Calculated properties

Calculations on CaY<sub>2</sub>O<sub>2</sub> (I4/mmm) with r2SCAN+rVV10 yield a contrast of the reflectance between polarisations at 1550 nm of 42 points.